First-principles data

Within r2SCAN, PbCdSSe [P6₃mc, no. 186] is found to have a computed smallest valence-to-conduction band gap at the same k-point of 1.598 eV.
ScNbS₄ [P2/c, no. 13] was studied in PBEsol, where its formation energy per atom equals -1.24 eV atom⁻¹.